formula & symmetry & functional & result \\
\hline
half-Heusler TiNiSb & - & r²SCAN & ε″ (interband, 0.5 eV) 38; ε″ (interband, 0.75 eV) 12; ε″ (interband, 1 eV) 5.4; ε″ (interband, 1.25 eV) 4.0; ε″ (interband, 1.5 eV) 5.8; ε″ (interband, 2 eV) 11 \\
Mg₄AgZn₂ & R3̄m & r²SCAN & ε″ (interband, 3 eV) 8.3; ε″ (interband, 5 eV) 1.6 \\
D022 VPd3 & I4/mmm & r²SCAN & ε″ (interband, 0.5 eV) 79; ε″ (interband, 0.75 eV) 80; ε″ (interband, 1 eV) 68; ε″ (interband, 1.25 eV) 47; ε″ (interband, 1.5 eV) 36; ε″ (interband, 2 eV) 25 \\
Ti₄NiRu & P4/mmm & r²SCAN & ε″ (interband, 3 eV) 20; ε″ (interband, 5 eV) 10 \\
ZrCrAl₅ & P4/mmm & r²SCAN & ε″ (interband, 3 eV) 15; ε″ (interband, 5 eV) 12 \\
ScHfIr₆ & P4/mmm & r²SCAN & ε″ (interband, 3 eV) 22; ε″ (interband, 5 eV) 15 \\
Zr2RhZn & P4/mmm & r²SCAN & ε″ (interband, 3 eV) 12; ε″ (interband, 5 eV) 9.6 \\
Ni₄RhPt₄ & I4/mmm & r²SCAN & ε″ (interband, 3 eV) 13; ε″ (interband, 5 eV) 5.1 \\
Y₄SiN₃ & P6₃/mmc & r²SCAN & ε″ (interband, 3 eV) 6.2; ε″ (interband, 5 eV) 4.6 \\
Ti₄AuC₂Sb & P6̄m2 & r²SCAN & ε″ (interband, 0.5 eV) 111; ε″ (interband, 0.75 eV) 55; ε″ (interband, 1 eV) 47; ε″ (interband, 1.25 eV) 32; ε″ (interband, 1.5 eV) 23; ε″ (interband, 2 eV) 17 \\
Y2Pd3CuGa4 & P-4m2 & r²SCAN & ε″ (interband, 3 eV) 5.8; ε″ (interband, 5 eV) 6.4 \\
Ra₃Mg₂Sb₄ & C2/m & r2SCAN+rVV10 & ε″ (interband, 0.5 eV) 0.88; ε″ (interband, 0.75 eV) 0.77; ε″ (interband, 1 eV) 0.94; ε″ (interband, 1.25 eV) 1.2; ε″ (interband, 1.5 eV) 1.9; ε″ (interband, 2 eV) 4.3 \\
YReB4 & Pbam & r²SCAN & ε″ (interband, 0.5 eV) 56; ε″ (interband, 0.75 eV) 19; ε″ (interband, 1 eV) 11; ε″ (interband, 1.25 eV) 16; ε″ (interband, 1.5 eV) 17; ε″ (interband, 2 eV) 15 \\
Hf₃N₂ & R3m & r²SCAN & ε″ (interband, 0.5 eV) 59; ε″ (interband, 0.75 eV) 51; ε″ (interband, 1 eV) 37; ε″ (interband, 1.25 eV) 13; ε″ (interband, 1.5 eV) 13; ε″ (interband, 2 eV) 14 \\
Y3RhPt2InGe2 & Amm2 & r²SCAN & ε″ (interband, 3 eV) 17; ε″ (interband, 5 eV) 9.2 \\
La₂Ni₃Ir & R3̄m & r²SCAN & ε″ (interband, 0.5 eV) 39; ε″ (interband, 0.75 eV) 35; ε″ (interband, 1 eV) 52; ε″ (interband, 1.25 eV) 48; ε″ (interband, 1.5 eV) 39; ε″ (interband, 2 eV) 18 \\
Ba2Au3ZnIn4 & P-4m2 & r²SCAN & ε″ (interband, 3 eV) 8.0; ε″ (interband, 5 eV) 5.8 \\
Ba₂Sn₃Ge & Pmm2 & r²SCAN & ε″ (interband, 0.5 eV) 28; ε″ (interband, 0.75 eV) 42; ε″ (interband, 1 eV) 25; ε″ (interband, 1.25 eV) 14; ε″ (interband, 1.5 eV) 12; ε″ (interband, 2 eV) 13 \\
SrSbAs & P2₁/m & r2SCAN+rVV10 & ε″ (interband, 3 eV) 10; ε″ (interband, 5 eV) 8.2 \\
MgZr₆Zn₅ & Immm & r²SCAN & ε″ (interband, 0.5 eV) 60; ε″ (interband, 0.75 eV) 39; ε″ (interband, 1 eV) 29; ε″ (interband, 1.25 eV) 23; ε″ (interband, 1.5 eV) 23; ε″ (interband, 2 eV) 28 \\
Rh₃CuZn₄ & I4/mmm & r²SCAN & ε″ (interband, 0.5 eV) 27; ε″ (interband, 0.75 eV) 24; ε″ (interband, 1 eV) 29; ε″ (interband, 1.25 eV) 28; ε″ (interband, 1.5 eV) 26; ε″ (interband, 2 eV) 18 \\
Ca₆MgZn₅ & Cmmm & r²SCAN & ε″ (interband, 3 eV) 5.2; ε″ (interband, 5 eV) 3.1 \\
LaPd4Si2 & P42/mnm & r²SCAN & ε″ (interband, 3 eV) 11; ε″ (interband, 5 eV) 6.5 \\
Mo₂FeCo₃ & P6₃/mmc & r²SCAN & ε″ (interband, 3 eV) 26; ε″ (interband, 5 eV) 8.7 \\
YMg₂Ga & P4/mmm & r²SCAN & ε″ (interband, 3 eV) 10; ε″ (interband, 5 eV) 7.2 \\
Sr2ScPt4Ge3 & P-4m2 & r²SCAN & ε″ (interband, 0.5 eV) 68; ε″ (interband, 0.75 eV) 46; ε″ (interband, 1 eV) 30; ε″ (interband, 1.25 eV) 23; ε″ (interband, 1.5 eV) 17; ε″ (interband, 2 eV) 9.4 \\
TaVRhIr & I4̄m2 & r²SCAN & ε″ (interband, 3 eV) 23; ε″ (interband, 5 eV) 14 \\
CaCePt₄ & F4̄3m & r²SCAN & ε″ (interband, 3 eV) 16; ε″ (interband, 5 eV) 6.5 \\
Th₂AlH₄ & I4/mcm & r²SCAN & ε″ (interband, 3 eV) 7.7; ε″ (interband, 5 eV) 10 \\
Zr₁₂TiIn₃ & P4/mmm & r²SCAN & ε″ (interband, 0.5 eV) 85; ε″ (interband, 0.75 eV) 68; ε″ (interband, 1 eV) 50; ε″ (interband, 1.25 eV) 42; ε″ (interband, 1.5 eV) 30; ε″ (interband, 2 eV) 22 \\
Ba₂MgIn₆ & P3̄m1 & r²SCAN & ε″ (interband, 0.5 eV) 113; ε″ (interband, 0.75 eV) 71; ε″ (interband, 1 eV) 37; ε″ (interband, 1.25 eV) 24; ε″ (interband, 1.5 eV) 23; ε″ (interband, 2 eV) 21 \\
La₂ScMg₅ & I4/mmm & r²SCAN & ε″ (interband, 3 eV) 7.2; ε″ (interband, 5 eV) 4.7 \\